Simulation summary

formula & case & functional & remark & isotropic ²⁹Si hyperfine coupling a [MHz] & axial ²⁹Si hyperfine coupling b (A∥ = a + 2b) [MHz] \\
\hline
silicon (Si) & (Sn_Si–Fe_i) defect complex, charge +1, spin 3/2, about C2v symmetry, nucleus: Si with 4 Si at 2.33 to 2.36 Å, 4.8 Å from the atom with the most spin, mean of 2 alike & r²SCAN on HSE06 geometries & the isotropic part lacks core polarization & -2.50 & -1.02 \\
4H-silicon carbide & (B_C–B_C) defect complex, 4H polytype, charge -1, spin 1/2, on the quasi-cubic site of C and the quasi-cubic site of C, about Cs symmetry, nucleus: Si with 3 C at 1.89 to 1.90 Å and 1 B at 1.92 Å, 1.92 Å from the atom with the most spin, mean of 2 alike & DD-PBE0 on HSE06 geometries & the isotropic part lacks core polarization & 12.1 & 0.36 \\